Simulation summary

crystal & space group & case & theory & instantaneous KE of the primary recoil (t = 3.26 fs) [eV] & instantaneous KE of the primary recoil (t = 5.49 fs) [eV] & instantaneous KE of the primary recoil (t = 7.8 fs) [eV] & instantaneous KE of the primary recoil (t = 11.46 fs) [eV] & instantaneous KE of the primary recoil (t = 16.64 fs) [eV] & instantaneous KE of the primary recoil (t = 25.01 fs) [eV] \\
\hline
Si & Fd-3m & recoiling Si atom, bonded to 4 Si, 144-atom cell at 0 K, kicked along [-1 -0.32 -0.49], 54° from pointing at a bonded neighbour, on a line that passes 0.6 Å from the Si atom 4.5 Å ahead, one trajectory after a recoil of 15.7 eV & r2SCAN molecular dynamics & 15.04 & 14.08 & 12.97 & 11.49 & 10.29 & 7.98 \\